Simulation summary

## TiNi2Si3 (space group R3m), at 1.5 GPa
HLE17 results
density of states N(E) averaged over approximately E_F ± 0.2 eV: 0.363 states/eV per atom

## BaCaMn4As4 (space group Pm)
BEEF-vdW results
density of states N(E) averaged over approximately E_F ± 0.2 eV: 0.687 states/eV per atom
largest local spin magnetic moment μ_spin: 2.989 μ_B